First-principles data

compound & space group & case & functional & remark & work function [eV] \\
\hline
orthorhombic Sr-Pd-Au-In compound Sr₂PdAuIn₄ & #38 & (010)-oriented surface, 4.6 Å thick layer & r2SCAN+SOC & - & 3.34 \\
orthorhombic Mg-Pd-Al compound Mg₂Pd₅Al & #55 & (100)-oriented surface, 8.1 Å thick layer & PBEsol & - & 4.16 \\
scandium silver carbide (Sc₂Ag₂C) & - & (11-20) surface slab, thickness ≈ 10 Å, indices referred to the ordered cell, Hf substituted for the outermost Sc & HSE06 & doubtful: this k-mesh is coarse for a metal & 3.55 \\
monoclinic PRuS & #14 & (001)-oriented surface, 8.1 Å thick layer & MVS & - & 5.06 \\
orthorhombic Co₃GeNiSi & #31 & (100)-oriented surface, 5.5 Å thick layer & HSE06 & doubtful & 4.54 \\
hexagonal Sc-Al compound ScAl₂ & #194 & (10-10)-oriented surface, 9.2 Å thick layer & PBEsol & - & 3.74 \\
In4GaAs2Sb3 & I-4m2 & (100) surface, 6.7 Å film & PBEsol & doubtful & 4.52 \\
Zr3O2 & - & (10-11) film, about 12 Å thick, with Sn for the outermost Zr & HSE03 & doubtful: this k-mesh is coarse for a metal & 3.65 \\
orthorhombic Ta-W compound Ta₁₁W & #65 & (010)-oriented surface, 6.9 Å thick layer & HISS & - & 5.02 \\
WRh & P4/mmm & (101) surface, 4.5 Å film & r²SCAN & - & 4.85 \\
YCo2Si2 & I4/mmm & (100) surface, 7.7 Å film & PBEsol & - & 4.30 \\
tetragonal Li-Cu-Sn compound Li₂CuSn₂ & #141 & (101)-oriented surface, 8.6 Å thick layer & SG4 & - & 3.56 \\